Simulation summary

We ran DFT (PBEsol) on the Ge_i⁰ defect in Sn3GeO8 in #8 (simulation box of 36 atoms) (remark: doubtful: a label or description may not fit the structure that was computed) and found that its net spin moment of the cell is 0.234 μB and its largest spin moment on one atom is 0.040 μB.
When NbSi7N8O4 in #1 (middle dopant pair) is calculated with DFT (r2SCAN) (remark: doubtful: the cell isn't fully relaxed), the net spin moment of the cell is 2 μB, the largest spin moment on one atom is 0.484 μB and the interaction energy of the pair (negative for attraction) is -0.364 eV.